{"formula": "solid Mo(hfac)3", "case": "molecular crystal, space group P-3, 6 formula units per primitive cell", "xc": "rev-vdW-DF2", "Mo-O bond length (avg.) [Å]": 2.034, "minimum intermolecular F–H distance [Å]": 2.40, "minimum intermolecular F–C distance [Å]": 3.05, "shortest F···F contact between neighboring molecules [Å]": 2.85, "minimum intermolecular Mo–F distance [Å]": 3.95}